compound & case & theory & remark & result \\
\hline
bare Ta(110) & reaction Si2H6 → SiH3* + SiH3* (dissociative adsorption), 1.23 nm² cell & r²SCAN+rVV10 & not checked against measurements & reaction energy at the most stable site found, from separated reactants to product -4.49 eV \\
a-In-Ga-O (cation ratio In:Ga = 1:2) & O atom (bonded to 2 In and 1 Ga at 1.82 to 2.21 Å), no defects, quench #8 & r²SCAN with semicore states & such values missed their lab check; a learned potential made the glass & ¹⁷O quadrupole coupling C_Q (eQV_zz/h) 5.29 MHz \\
gas-phase dissociative electron attachment e⁻ + SnH(OMe)3 → SnH(OMe)2⁻ + OCH3 & - & CCSD(T)//ωB97X-D3(BJ) & not checked against measurements & thermochemical threshold Eth(0 K) 0.81 eV \\
HfO2(-111) in its monoclinic phase, terminated by 2.3 terminal and 2.3 bridging OH per square nanometre, with OH then replaced by F at a density of 3.1 per square nanometre & recoil ejection of HfF from the surface, Hf at z_top − 1.85 Å (z_top = highest atom), HfF kicked as one unit along the outward normal, bonded to the surface via 5 Hf-O and 1 Hf-F, A = 1.31 nm², T = 0 K & HSE06 on r²SCAN geometries & not checked against measurements & unrelaxed removal energy of neutral HfF (all atoms fixed) 20.63 eV \\